DFT results

| formula | space group | system | theory | result |
|---|---|---|---|---|
| trigonal WSi3C4 | P3m1 | +2.25% biaxial strain parallel to (0001) | GFN1-xTB (tight binding) | density of states within about 0.4 eV of the Fermi level 0.207 states/eV per atom |
| rhombohedral Pb2OS | R-3m | - | MACE-MPA-0 (machine-learned potential) | shear modulus (Hill average) 9.29 GPa; Young's modulus (Hill average) 26.69 GPa; elastic constant C11 84.37 GPa; elastic constant C12 74.76 GPa; elastic constant C13 55.72 GPa; elastic constant C33 91.80 GPa |